DFT results

* NiAs-type MgTe in P6₃/mmc, no. 194, at 3 GPa: MACE-MPA-0 (machine-learned potential) enthalpy relative to the wurtzite phase -83.97 meV atom⁻¹